{"formula": "1:2 ordered perovskite Nb2MgBa3O9", "xc": "r2SCAN", "electron density of states mass [m_e]": 1.0, "effective density of conduction states at 300 K [per cm³]": 2.6e+19, "distance to the next conduction band [eV]": 0.09, "hole mass [m_e]": 2.1, "hole density of states mass [m_e]": 6.7, "effective density of valence states at 300 K [per cm³]": 4.4e+20}
{"formula": "K2AsBr5", "sg": "No. 107", "xc": "r2SCAN+rVV10", "electron density of states mass [m_e]": 1.6, "effective density of conduction states at 300 K [per cm³]": 4.9e+19, "distance to the next conduction band [eV]": 0.97, "hole mass [m_e]": 2.2, "hole density of states mass [m_e]": 6.1, "effective density of valence states at 300 K [per cm³]": 3.7e+20}
{"formula": "CsGaUO2(PO4)2", "sg": "P-1", "xc": "r2SCAN", "electron density of states mass [m_e]": 28, "effective density of conduction states at 300 K [per cm³]": 3.8e+21, "distance to the next conduction band [eV]": 0.09, "hole mass [m_e]": 13, "hole density of states mass [m_e]": 9.0, "effective density of valence states at 300 K [per cm³]": 6.8e+20}
{"formula": "C26H40P2", "sg": "No. 2", "xc": "r2SCAN+rVV10", "electron density of states mass [m_e]": 4.1, "effective density of conduction states at 300 K [per cm³]": 2.1e+20, "distance to the next conduction band [eV]": 0.03, "hole mass [m_e]": 10, "hole density of states mass [m_e]": 9.1, "effective density of valence states at 300 K [per cm³]": 6.8e+20}
{"formula": "monoclinic K2TeBr6", "sg": "No. 14", "xc": "r2SCAN+rVV10", "electron density of states mass [m_e]": 0.88, "effective density of conduction states at 300 K [per cm³]": 2.1e+19, "distance to the next conduction band [eV]": 0.01, "hole mass [m_e]": 2.1, "hole density of states mass [m_e]": 2.8, "effective density of valence states at 300 K [per cm³]": 1.2e+20}
{"formula": "calcium zinc chromium nitride (Ca2ZnCrN4)", "sg": "No. 31", "xc": "r2SCAN", "electron density of states mass [m_e]": 1.8, "effective density of conduction states at 300 K [per cm³]": 6e+19, "distance to the next conduction band [eV]": 0.94, "hole mass [m_e]": 2.6, "hole density of states mass [m_e]": 4.1, "effective density of valence states at 300 K [per cm³]": 2.1e+20}
{"formula": "BaPdP2O8", "sg": "No. 12", "xc": "r2SCAN", "electron density of states mass [m_e]": 4.4, "effective density of conduction states at 300 K [per cm³]": 2.3e+20, "distance to the next conduction band [eV]": 0.49, "hole mass [m_e]": 4.0, "hole density of states mass [m_e]": 6.5, "effective density of valence states at 300 K [per cm³]": 4.2e+20}
{"formula": "cesium rubidium cerium fluoride (Cs3Rb2CeF9)", "sg": "No. 164", "xc": "r2SCAN", "electron density of states mass [m_e]": 34, "effective density of conduction states at 300 K [per cm³]": 5.1e+21, "distance to the next conduction band [eV]": 0.24, "hole density of states mass [m_e]": 39, "effective density of valence states at 300 K [per cm³]": 6.2e+21, "distance to the next valence band [eV]": 0.00}
{"formula": "Os2NBr8", "sg": "C2/m", "xc": "r2SCAN+rVV10", "electron density of states mass [m_e]": 5.0, "effective density of conduction states at 300 K [per cm³]": 2.8e+20, "distance to the next conduction band of its spin [eV]": 0.22, "hole mass [m_e]": 1.2, "hole density of states mass [m_e]": 5.1, "effective density of valence states at 300 K [per cm³]": 2.9e+20}
{"formula": "rubidium uranium plutonium selenide (Rb2UPu2Se6)", "sg": "No. 12", "xc": "r2SCAN+rVV10", "electron density of states mass [m_e]": 9.9, "effective density of conduction states at 300 K [per cm³]": 7.8e+20, "distance to the next conduction band of its spin [eV]": 0.00, "distance to the conduction bottom of the other spin [eV]": 0.94, "hole mass [m_e]": 2.0, "hole density of states mass [m_e]": 3.4}
{"formula": "FeNa2IO6", "sg": "No. 14", "xc": "r2SCAN", "electron density of states mass [m_e]": 0.98, "effective density of conduction states at 300 K [per cm³]": 2.4e+19, "distance to the next conduction band of its spin [eV]": 0.47, "hole mass [m_e]": 1.4, "hole density of states mass [m_e]": 2.9, "effective density of valence states at 300 K [per cm³]": 1.2e+20}
{"formula": "strontium cadmium bromide (Sr3CdBr8)", "sg": "No. 21", "xc": "r2SCAN+rVV10", "electron density of states mass [m_e]": 0.66, "effective density of conduction states at 300 K [per cm³]": 1.3e+19, "distance to the next conduction band [eV]": 1.50, "hole mass [m_e]": 3.3, "hole density of states mass [m_e]": 6.3, "effective density of valence states at 300 K [per cm³]": 3.9e+20}
{"formula": "lithium manganese protactinium selenide (LiMnPaSe4)", "sg": "No. 74", "xc": "r2SCAN+rVV10", "electron density of states mass [m_e]": 8.5, "effective density of conduction states at 300 K [per cm³]": 6.2e+20, "distance to the next conduction band of its spin [eV]": 0.00, "hole mass [m_e]": 1.3, "hole density of states mass [m_e]": 2.3, "effective density of valence states at 300 K [per cm³]": 8.6e+19}
{"formula": "C21H16N2O", "sg": "No. 9", "xc": "r2SCAN+rVV10", "electron density of states mass [m_e]": 6.2, "effective density of conduction states at 300 K [per cm³]": 3.8e+20, "distance to the next conduction band [eV]": 0.00, "hole mass [m_e]": 3.0, "hole density of states mass [m_e]": 5.5, "effective density of valence states at 300 K [per cm³]": 3.2e+20}
{"formula": "barium cadmium plutonium oxide (Ba3CdPu2O9)", "sg": "No. 164", "xc": "r2SCAN", "electron density of states mass [m_e]": 23, "effective density of conduction states at 300 K [per cm³]": 2.7e+21, "distance to the next conduction band of its spin [eV]": 0.34, "hole mass [m_e]": 15, "hole density of states mass [m_e]": 16, "effective density of valence states at 300 K [per cm³]": 1.6e+21}
{"formula": "magnesium cadmium selenide (MgCdSe2)", "sg": "No. 8", "xc": "r2SCAN+rVV10", "electron density of states mass [m_e]": 0.17, "effective density of conduction states at 300 K [per cm³]": 1.8e+18, "distance to the next conduction band [eV]": 1.10, "hole mass [m_e]": 1.3, "hole density of states mass [m_e]": 2.0, "effective density of valence states at 300 K [per cm³]": 7.1e+19}
{"formula": "CsGaBP2O9H", "sg": "No. 14", "xc": "r2SCAN", "electron density of states mass [m_e]": 0.54, "effective density of conduction states at 300 K [per cm³]": 9.9e+18, "distance to the next conduction band [eV]": 1.13, "hole mass [m_e]": 11, "hole density of states mass [m_e]": 12, "effective density of valence states at 300 K [per cm³]": 1.1e+21}
{"formula": "C7H6BrN3O", "sg": "P-1", "xc": "r2SCAN+rVV10", "electron density of states mass [m_e]": 4.6, "effective density of conduction states at 300 K [per cm³]": 2.5e+20, "distance to the next conduction band [eV]": 0.11, "hole mass [m_e]": 2.3, "hole density of states mass [m_e]": 2.5, "effective density of valence states at 300 K [per cm³]": 9.7e+19}
{"formula": "thallium cerium magnesium chloride (TlCeMgCl6)", "sg": "No. 163", "xc": "r2SCAN+U", "electron density of states mass [m_e]": 33, "effective density of conduction states at 300 K [per cm³]": 4.8e+21, "distance to the next conduction band of its spin [eV]": 0.00, "distance to the conduction bottom of the other spin [eV]": 0.83, "hole density of states mass [m_e]": 26, "effective density of valence states at 300 K [per cm³]": 3.3e+21}
{"formula": "Na2BaHfF8", "sg": "P2/m", "xc": "r2SCAN", "electron density of states mass [m_e]": 0.72, "effective density of conduction states at 300 K [per cm³]": 1.5e+19, "distance to the next conduction band [eV]": 0.44, "hole mass [m_e]": 2.6, "hole density of states mass [m_e]": 7.3, "effective density of valence states at 300 K [per cm³]": 4.9e+20}
{"formula": "La4O4Se2S", "sg": "No. 38", "xc": "r2SCAN", "electron density of states mass [m_e]": 0.84, "effective density of conduction states at 300 K [per cm³]": 1.9e+19, "distance to the next conduction band [eV]": 1.09, "hole mass [m_e]": 1.2, "hole density of states mass [m_e]": 1.7, "effective density of valence states at 300 K [per cm³]": 5.7e+19}
{"formula": "gadolinium bismuth oxide (Gd3BiO7)", "sg": "No. 2", "xc": "r2SCAN", "electron density of states mass [m_e]": 0.80, "effective density of conduction states at 300 K [per cm³]": 1.8e+19, "distance to the next conduction band of its spin [eV]": 0.91, "hole mass [m_e]": 5.3, "hole density of states mass [m_e]": 5.9, "effective density of valence states at 300 K [per cm³]": 3.6e+20}
{"formula": "C18H16O2", "sg": "P21/c", "xc": "r2SCAN+rVV10", "electron density of states mass [m_e]": 3.7, "effective density of conduction states at 300 K [per cm³]": 1.8e+20, "distance to the next conduction band [eV]": 0.16, "hole mass [m_e]": 4.0, "hole density of states mass [m_e]": 5.5, "effective density of valence states at 300 K [per cm³]": 3.3e+20}
{"formula": "potassium lanthanum cerium selenide (K3LaCe2Se6)", "sg": "No. 12", "xc": "r2SCAN+rVV10", "electron density of states mass [m_e]": 22, "effective density of conduction states at 300 K [per cm³]": 2.6e+21, "distance to the next conduction band of its spin [eV]": 0.00, "hole density of states mass [m_e]": 31, "effective density of valence states at 300 K [per cm³]": 4.4e+21, "distance to the next valence band of its spin [eV]": 1.56}